Calculated properties

| Crystal | Symmetry | Theory | Result |
|---|---|---|---|
| Ti6CoIr5 | Cmmm | r²SCAN | electrons per atom (filled shells, Ti 3d) 2.8; band centre from the Fermi level (filled shells, Ti 3d) -2.95 eV; electrons per atom (filled shells, Co 3d) 7.7; band centre from the Fermi level (filled shells, Co 3d) -2.76 eV; electrons per atom (filled shells, Ir 5d) 8.0; band centre from the Fermi level (filled shells, Ir 5d) -3.91 eV |
| Sr2Pd3In | R-3m | r²SCAN | electrons per atom (filled shells, Pd 4d) 9.5; band centre from the Fermi level (filled shells, Pd 4d) -2.92 eV; electrons per atom (filled shells, In 5s) 1.3; band centre from the Fermi level (filled shells, In 5s) -6.12 eV; electrons per atom (filled shells, In 5p) 2.7; band centre from the Fermi level (filled shells, In 5p) -2.38 eV |